Calculated properties

Q: What does PET-MAD-S 1.6 (machine-learned potential) give for the (100) K5Cl3Br2 surface (C2/m, #12) (13.3 Å film)?
A: The surface formation energy is 0.37 J m-2.

Task: estimate the PET-OMAD-S (machine-learned potential) result for the (11-20) Sn3SeTe2 surface (P-3m1, #164) (8.9 Å film).
Answer: surface formation energy 0.30 J m-2

Q: What does PBE give for the (110) surface of RhCuAl2 (P4/mmm) (4.2 Å film) (remark: doubtful: it includes the strain energy of another functional's geometry)?
A: The surface formation energy is 1.38 J m-2.

Task: estimate the LDA result for the (0001) trigonal Te surface (P3121, #152) (11.9 Å film).
Answer: surface formation energy 0.39 J m-2

Task: estimate the MACE-MPA-0 (machine-learned potential) result for the (100) CuNbO3 surface (C2/m, #12) (5.1 Å film).
Answer: surface formation energy 0.32 J m-2

Q: What does rigid-ion Morse (force field) give for the (10-11) surface of ilmenite-type MgGeO3 (R-3) (8.2 Å film)?
A: The surface formation energy is 1.93 J m-2.

Q: What does PBE give for the (100) CsCNO surface (Pnma, #62) (3.9 Å film) (remark: doubtful: it includes the strain energy of another functional's geometry)?
A: The surface formation energy is 0.11 J m-2.

Task: estimate the PBEsol result for the (110) zincblende CdO surface (9.1 Å film) (remark: doubtful: it includes the strain energy of another functional's geometry).
Answer: surface formation energy 0.95 J m-2
Experimentally, CdO (Fm-3m) has a mean surface energy of 0.5 J/m² (rough surface enthalpy from heat of dissolution of powder, heat of solution calorimetry).

Q: What does PBEsol give for the (001) Ru2Al3 surface (I4/mmm, #139) (14.4 Å film) (remark: doubtful: it includes the strain energy of another functional's geometry)?
A: The surface formation energy is 1.47 J m-2.

Task: estimate the PBE result for the (11-20) InGaZnO4 surface (R3m, #160) (8.2 Å film) (remark: doubtful: it includes the strain energy of another functional's geometry).
Answer: surface formation energy 1.05 J m-2

Task: estimate the PBE result for the (11-20) HfMoFe2Sb2 surface (R3m, #160) (6.3 Å film) (remark: doubtful: it includes the strain energy of another functional's geometry).
Answer: surface formation energy 1.80 J m-2

Q: What does PBEsol give for the (010) surface of Hg2ZnSSe2 (Cm) (4.2 Å film) (remark: doubtful: it includes the strain energy of another functional's geometry)?
A: The surface formation energy is 0.28 J m-2.

Task: estimate the rev-vdW-DF2 result for the (100) tetragonal SrTiO3 surface (I4/mcm, #140) (8.2 Å film) (remark: doubtful: it includes the strain energy of another functional's geometry).
Answer: surface formation energy 1.33 J m-2

Q: What does LDA give for the (11-20) SrAgCuSi surface (R3m, #160) (8.4 Å film)?
A: The surface formation energy is 1.04 J m-2.

Task: estimate the PBEsol result for the (001) surface of Li2AgSn2 (I41/amd) (14.9 Å film).
Answer: surface formation energy 1.09 J m-2

Q: What does WC give for the (010) Pt2AuAg surface (C2/m, #12) (7.0 Å film) (remark: doubtful: it includes the strain energy of another functional's geometry)?
A: The surface formation energy is 2.01 J m-2.